DFT results

* ThCaCs2Se4 (P2/m, monoclinic): DFT (r2SCAN) hole mass (harmonic mean over directions) 0.956 m_e, highest zone-centre vibration of the computed cell 198.4 cm⁻¹